{"formula": "Li3CrO4", "sg": "Pmn2_1", "case": "F_O defect (site 2 of 3), 6.25% F substitution", "xc": "AM05", "remark": "doubtful", "total magnetization of the cell [Bohr magnetons]": 5}
{"formula": "ReO3-type WO3", "case": "v_O^× defect, cell size N_atoms = 32", "xc": "DFT-HSE06", "remark": "doubtful", "total magnetization of the cell [Bohr magnetons]": 0.000, "highest spin moment of any atom [Bohr magnetons]": 0.179}
{"formula": "GaAl5N6", "sg": "P31m", "case": "C_N defect (site 1 of 3), 1 of 18 replaced", "xc": "WC", "total magnetization of the cell [Bohr magnetons]": 1, "highest spin moment of any atom [Bohr magnetons]": 0.181}
{"formula": "GeSi3", "sg": "Cmcm", "case": "Co_Si defect (next to 1 Ge and 3 Si), 1 of 24 replaced", "xc": "DFT-PBEsol", "remark": "doubtful", "total magnetization of the cell [Bohr magnetons]": 0.328, "highest spin moment of any atom [Bohr magnetons]": 0.168}
{"formula": "Li3Cl2Br", "sg": "C2/m", "case": "Te_Br defect, 1 of 5 replaced", "xc": "DFT-PBEsol", "remark": "doubtful: it relaxed to a cell whose proportions differ from the given one's by over 8%", "total magnetization of the cell [Bohr magnetons]": 1, "highest spin moment of any atom [Bohr magnetons]": 0.316}
{"formula": "rock-salt RbBr", "sg": "Fm-3m", "case": "S substituting for Br, 6.25% S", "xc": "DFT-PBEsol", "total magnetization of the cell [Bohr magnetons]": 1, "highest spin moment of any atom [Bohr magnetons]": 0.430}
{"formula": "YScGaN3", "sg": "P3m1", "case": "Cd_Ga defect, 1 of 4 replaced", "xc": "DFT-HSE06", "remark": "doubtful", "total magnetization of the cell [Bohr magnetons]": 0.491, "highest spin moment of any atom [Bohr magnetons]": 0.057}
{"formula": "In2SSe2", "case": "Pb_In defect (next to 1 S and 3 Se) in a sheet, 12.5% Pb substitution", "xc": "DFT-PBE", "remark": "doubtful: the moment doesn't fit the electron count, so bands are partly filled on this k-mesh", "total magnetization of the cell [Bohr magnetons]": 0.556, "highest spin moment of any atom [Bohr magnetons]": 0.066}
{"formula": "ScInGa2O6", "sg": "P-3m1", "case": "Sc_i^× defect, cell size N_atoms = 30", "xc": "DFT-PBE", "remark": "doubtful", "total magnetization of the cell [Bohr magnetons]": 0.128, "highest spin moment of any atom [Bohr magnetons]": 0.028}
{"formula": "3C-SiC", "sg": "F-43m", "case": "neutral Li interstitial, 32-atom cell", "xc": "PBE0", "remark": "doubtful", "total magnetization of the cell [Bohr magnetons]": 0.250, "highest spin moment of any atom [Bohr magnetons]": 0.003}
{"formula": "MgScGaO4", "sg": "Imma", "case": "v_Mg^× defect, cell size N_atoms = 28", "xc": "DFT-r2SCAN", "total magnetization of the cell [Bohr magnetons]": 2.001, "highest spin moment of any atom [Bohr magnetons]": 0.431}
{"formula": "HfGeO4", "sg": "I4_1/a", "case": "Nb_Ge defect, 1 of 4 replaced", "xc": "r2SCAN+rVV10", "total magnetization of the cell [Bohr magnetons]": 1, "highest spin moment of any atom [Bohr magnetons]": 0.414}
{"formula": "InGa2Al2N5", "sg": "Cm", "case": "C_N defect (site 5 of 5), 10% C substitution", "xc": "PBE+D3(BJ)", "total magnetization of the cell [Bohr magnetons]": 0.919, "highest spin moment of any atom [Bohr magnetons]": 0.424}
{"formula": "BaI2", "sg": "P-62m", "case": "Te_I defect (11-fold site), 8.33% Te substitution", "xc": "DFT-PBEsol", "total magnetization of the cell [Bohr magnetons]": 1}
{"formula": "Ca2Mg4AsBi3", "sg": "P3m1", "case": "v_Bi^× defect (site 3 of 3), cell size N_atoms = 30", "xc": "DFT-r2SCAN", "remark": "doubtful", "total magnetization of the cell [Bohr magnetons]": 0.444, "highest spin moment of any atom [Bohr magnetons]": 0.017}
{"formula": "Al3PAsSb", "sg": "P3m1", "case": "v_As^× defect, cell size N_atoms = 24", "xc": "PBE0", "remark": "doubtful", "total magnetization of the cell [Bohr magnetons]": 0.500, "highest spin moment of any atom [Bohr magnetons]": 0.065}